First-principles data

[r2SCAN+DMFT at 600 K with a fixed double counting, paramagnetic] inverse Heusler Fe2CoSi (F-43m): paramagnetic DMFT band gap = 0.0 eV, largest DMFT instantaneous on-site magnetic moment (z component) = 2.61 μB, largest screened local moment along one axis from paramagnetic DMFT = 2.33 μB
[r2SCAN+DMFT at 600 K with a fixed double counting, paramagnetic] Mn₂Fe intermetallic (I4/mmm, #139), double counting: fixed, kelvin: 600: paramagnetic DMFT band gap = 0.0 eV, largest DMFT instantaneous on-site magnetic moment (z component) = 2.98 μB
[PBEsol+DMFT at 600 K with a fixed double counting, paramagnetic] Ni₁₃Ga₉ intermetallic (C2/m, #12): paramagnetic DMFT band gap = 0.0 eV, DMFT quasiparticle mass enhancement m*/m_b = 1.34, γ_DMFT per f.u. = 30.8 mJ/(mol K²), largest DMFT instantaneous on-site magnetic moment (z component) = 1.01 μB, largest screened local moment along one axis from paramagnetic DMFT = 0.10 μB
[PBEsol+DMFT at 600 K with a fixed double counting, paramagnetic] WFe₂ intermetallic (P6₃/mmc, #194): paramagnetic DMFT band gap = 0.0 eV, DMFT quasiparticle mass enhancement m*/m_b = 1.79, γ_DMFT per f.u. = 25.3 mJ/(mol K²), largest DMFT instantaneous on-site magnetic moment (z component) = 1.98 μB, largest screened local moment along one axis from paramagnetic DMFT = 0.79 μB